{"formula": "L10-ordered GaMn", "case": "(201) face", "xc": "r2SCAN+rVV10", "γ_surf [J m⁻²]": 1.6}
{"formula": "Ti3SiN2", "sg": "P63/mmc", "case": "(10-10) face", "xc": "r2SCAN meta-GGA", "γ_surf [J m⁻²]": 1.6}
{"formula": "CuV2Te4", "sg": "Pm", "case": "(10-1) surface", "xc": "r2SCAN meta-GGA", "γ_surf [J m⁻²]": 0.3}
{"formula": "NbW4", "sg": "C2/m", "case": "(310) surface", "xc": "r2SCAN meta-GGA", "γ_surf [J m⁻²]": 3.5}
{"formula": "ordered CdSn0.5Si0.5P2", "sg": "I-4", "case": "(103) face", "xc": "r2SCAN meta-GGA", "remark": "may be polar", "γ_surf [J m⁻²]": 0.8}
{"formula": "ordered AlSb0.125As0.875", "sg": "F-43m", "case": "(311) face", "xc": "r2SCAN meta-GGA", "γ_surf [J m⁻²]": 1.0}
{"formula": "TiTa6Mo5", "sg": "P4/mmm", "case": "(110) surface", "xc": "r2SCAN+rVV10", "γ_surf [J m⁻²]": 3.0}
{"formula": "GaInSe3", "sg": "P61", "case": "(10-10) face", "xc": "r2SCAN+rVV10", "remark": "perhaps lowered by a distortion", "γ_surf [J m⁻²]": 0.5}
{"formula": "Mg3Cs2Te4", "sg": "Ibam", "case": "(001) face", "xc": "r2SCAN+rVV10", "γ_surf [J m⁻²]": 0.3}
{"formula": "Zn2SiO5", "sg": "Imm2", "case": "(211) face", "xc": "r2SCAN meta-GGA", "remark": "may be polar", "γ_surf [J m⁻²]": 1.1}
{"formula": "DyRh2Si2", "sg": "P4/nmm", "case": "(113) surface", "xc": "r2SCAN meta-GGA", "γ_surf [J m⁻²]": 1.7}
{"formula": "Fe3Ge2", "sg": "R-3m", "case": "(02-21) face", "xc": "r2SCAN meta-GGA", "γ_surf [J m⁻²]": 1.5}
{"formula": "WMo3", "sg": "Fm-3m", "case": "(111) surface", "xc": "r2SCAN meta-GGA", "γ_surf [J m⁻²]": 3.3}
{"formula": "Sc4C", "sg": "P-3m1", "case": "(01-13) face", "xc": "r2SCAN meta-GGA", "remark": "perhaps lowered by a distortion", "γ_surf [J m⁻²]": 1.2}
{"formula": "TlPd5P", "sg": "P4/mmm", "case": "(001) face", "xc": "r2SCAN meta-GGA", "γ_surf [J m⁻²]": 1.2}
{"formula": "PbBaTeO6", "sg": "P312", "case": "(11-22) face", "xc": "r2SCAN meta-GGA", "γ_surf [J m⁻²]": 0.8}
{"formula": "TiZn2ON2", "sg": "Cmc21", "case": "(110) face", "xc": "r2SCAN meta-GGA", "γ_surf [J m⁻²]": 1.6}
{"formula": "GaZn7Ca2", "sg": "Amm2", "case": "(110) face", "xc": "r2SCAN meta-GGA", "γ_surf [J m⁻²]": 1.1}
{"formula": "YTiSbO6", "sg": "P312", "case": "(0001) surface", "xc": "r2SCAN meta-GGA", "γ_surf [J m⁻²]": 1.3}
{"formula": "Nb4TaC4", "sg": "I4/m", "case": "(310) face", "xc": "r2SCAN+rVV10", "γ_surf [J m⁻²]": 2.3}
{"formula": "Mg2Cu3BiO6", "sg": "R-3c", "case": "(11-20) face", "xc": "r2SCAN meta-GGA", "γ_surf [J m⁻²]": 0.8}
{"formula": "spinel cadmium chromite", "case": "(211) face", "xc": "r2SCAN+U", "remark": "may be polar", "γ_surf [J m⁻²]": 1.9}
{"formula": "In7Te10", "sg": "R32", "case": "(10-10) face", "xc": "r2SCAN meta-GGA", "remark": "perhaps lowered by a distortion", "γ_surf [J m⁻²]": 0.2}
{"formula": "ordered In0.5Al0.5Bi", "sg": "I-42d", "case": "(110) face", "xc": "r2SCAN meta-GGA", "γ_surf [J m⁻²]": 0.4}